DFT results

Calculations on tetragonal FeCo₄AgGa₂ [P4/mmm] with MACE-MPA-0 (machine-learned potential) yield a ΔEf of -0.03 eV per atom.
With DFT-r2SCAN, we obtain for monoclinic ordered BaCuCrTe₀.₅S₂.₅ [Pm] a ΔEf of -1.22 eV per atom.